Calculated properties

monoclinic ZrO2 [P2_1/c], (Si(Zr)–Ca(Zr)) defect complex, charge -2, atom: Ca with 7 O at 2.20 to 2.43 Å, part of the defect by r2SCAN ΔSCF (remark: such values missed their lab check, which had only other elements) -> Ca 2p core-level shift with respect to Ca_Zr in the -2 charge state 0.49 eV, Ca 2p BE shift due to initial-state effects, relative to the Ca-on-Zr defect at q = -2 0.48 eV, final-state contribution to the Ca 2p core-level shift relative to Ca on the Zr site in charge state -2 0.01 eV
monoclinic Ga2O3, (Sn(Ga)–Ca(Ga)) defect complex, charge 0, on the Ga site with 6 O at 1.94 to 2.07 Å, atom: Ca with 6 O at 2.14 to 2.35 Å, part of the defect by PBEsol ΔSCF on r2SCAN geometries (remark: such values missed their lab check, which had only other elements) -> Ca 2p core-level shift with respect to Ca_Ga in the -1 charge state 0.42 eV